Computed values

Ca₄PBiBrCl in P2/m
functional: r2SCAN+D3(BJ)-ATM
remark: doubtful: the cell and its end members may not have kept one structure
ΔH_mix relative to Ca₄PBiBr₂ (P2/m) and Ca₄PBiCl₂ (P2/m): 11.10 meV/atom